Q: What does HSE06 ΔSCF on r2SCAN+rVV10 geometries give for a Hf atom (in C4H13HfN2; bonded to H and 2 N, and to 2 O of the surface) of the adsorbed product of the step O-Hf(NMe2)3* → O-HfH(NMe2)2* + MeN=CH2 (earlier: Hf(NMe2)4 binds at O-H and loses NMe2 as HNMe2) on hydroxylated (1̄11) surface of monoclinic HfO₂ with 2.3 terminal and 2.3 bridging OH groups per nm² (coverage 0.76 per nm²) (remark: not checked against measurements; the product may have lower forms; less sure for a transition metal in a compound)?
A: The BE(Hf 4f7/2) − BE(Hf 4f7/2, Hf bonded to 4 N in gaseous Hf(NMe2)4) is 0.36 eV.